Within r²SCAN, Co1 Mn1 P2 (Pmn2₁, No. 31) is found to have a density ρ of 6.26 g cm⁻³, an energy above the convex hull of competing phases of 71 meV atom⁻¹, an E_coh of 4.19 eV atom⁻¹ and a total density of states (TDOS) at EF of 0.62 per eV per atom.
Cr3P (I-4) was studied in GGA-PBEsol, where its density ρ equals 6.92 g cm⁻³, its energy above the convex hull of competing phases equals -55 meV atom⁻¹ and its total density of states (TDOS) at EF equals 0.91 per eV per atom. Experiment gives Cr3P (I-4) a density of 6.2 g/cm³ (tetragonal).
Sr2(CN2)F2 (P-3m1) was studied in r²SCAN, where its density ρ equals 3.57 g cm⁻³, its energy above the convex hull of competing phases equals 7 meV atom⁻¹ and its E_coh equals 5.59 eV atom⁻¹.
Cs2 H4 Mg1 (I4/mmm, No. 139) was studied in r²SCAN, where its density ρ equals 3.58 g cm⁻³, its energy above the convex hull of competing phases equals 6 meV atom⁻¹ and its E_coh equals 2.10 eV atom⁻¹.
Mn1 Ni1 Si2 (P2₁, No. 4) was studied in r²SCAN, where its density ρ equals 6.26 g cm⁻³, its energy above the convex hull of competing phases equals 32 meV atom⁻¹, its E_coh equals 4.68 eV atom⁻¹ and its total density of states (TDOS) at EF equals 0.18 per eV per atom.
perovskite SrFeO₃ was studied in HSE, where its density ρ equals 5.64 g cm⁻³ and its energy above the convex hull of competing phases equals 46 meV atom⁻¹. In experiments on it, the density is 5.488 g/cm³ (perovskite, from unit-cell volume).
La2In (P63/mmc) (no spin) was studied in r²SCAN, where its density ρ equals 6.62 g cm⁻³, its E_coh equals 3.90 eV atom⁻¹ and its total density of states (TDOS) at EF equals 1.299 per eV per atom.
Within r²SCAN, In1 Ti2 (P3̄m1, No. 164) is found to have a density ρ of 6.24 g cm⁻³, an energy above the convex hull of competing phases of 11 meV atom⁻¹, an E_coh of 4.14 eV atom⁻¹ and a total density of states (TDOS) at EF of 0.57 per eV per atom.